{"formula": "α-cristobalite SiO2(101) with 4.9 single silanols per nm²", "case": "band of the antisymmetric C-H stretch of CH3 bonded to C (6 modes per cell) at the reacting site after the step O-H* + Hf(OEt)4 → O-Hf(OEt)3* + EtOH, 1.6 nm² cell", "xc": "PBEsol", "remark": "not checked against measurements; the product may have lower forms; rough, from few k-points", "infrared intensity per cell, sum of the two in-plane polarizations [km/mol]": 89}
{"formula": "otherwise uncovered (001) face of silicon in its 2×1 reconstruction", "case": "band of the bend of SiH bonded to two Si and Sn (the higher in wavenumber of 2 such; one mode per cell) at the reacting site before the step H* + H* → H2(g) (at the two atoms of one dimer (Si-H and Sn-H)), 2.4 nm² per periodic cell", "xc": "PBEsol", "remark": "not checked against measurements; rough, from few k-points", "infrared intensity per cell, sum of the two in-plane polarizations [km/mol]": 420}